DFT results

crystal & space group & system & method & remark & energy relative to the Cm order with 46% unlike pairs [meV/atom] \\
\hline
Pt2S2SeTe & No. 1 & Cm order with 54% unlike pairs & r2SCAN+rVV10 & doubtful: it includes the strain energy of another functional's geometry & -10.81 \\
SrMg3PbN4 & No. 1 & P1 order with 46% unlike pairs & PET-MAD-S 1.6+D3(BJ) (machine-learned potential) & doubtful: a label or description may not fit the structure that was computed & 10.98 \\
Hg2Zn3Se2STe2 & No. 1 & P1 order with 59% unlike pairs & DFT-PBEsol & - & 1.639 \\